Simulation summary

Calculations on dizinc titanate [#95] with LDA yield a calculated largest gap near EF of 2.257 eV and a calculated E_LUMO − E_HOMO of 2.257 eV. When Zn2TiO4 (cubic inverse spinel, Fd-3m) is measured, the optical gap is 3.56 eV (direct Tauc plot, phase assigned within multiphase powder, diffuse reflectance Tauc plot). With r2SCAN, we obtain for lithium borocarbide [#187] an elastic stiffness constant C33 of 214.7 GPa, an elastic stiffness constant C44 of 40.13 GPa and a Poisson's ratio νH in the Hill approximation of 0.186. Calculations on the americium trichloride(10-10) surface [#176] (12.7 Å film) with PBEsol yield a specific surface energy of 0.1 J m-2. With r2SCAN, we obtain for the (001) surface of V2Ru [Cmcm] (4.2 Å film) a workfunction of 4.5 eV.